Calculated properties

compound	space group	system	functional	remark	average electron effective mass [m₀]
GeBi₂Te₄	R3̄m, No. 166	+2% biaxial strain in the (10-10) plane	rVV10	doubtful	0.13
C₂H₆Cd	P2₁/c, No. 14	at 0.5 GPa	r²SCAN+D3(BJ)-ATM	doubtful	0.84
BaHfN₂O₈	P3̄, No. 147	-	r²SCAN	doubtful	2.97
C₇H₄F₂Se	P2₁/m, No. 11	-	r²SCAN+D4	doubtful	1.69
CaCdOS	P6₃mc, No. 186	+1% uniaxial strain along [0001]	DFT-LDA	-	0.25
PbCdSe₂	P6₃mc, No. 186	-4.5% uniaxial strain along [11-20]	DFT-LDA	-	0.24
C₆H₁₇PN₂O₅	P1̄, No. 2	-	HSE06+D3	-	0.79
Mg4CdZnS6	P2/m	at 2 GPa	optB86b-vdW	-	0.31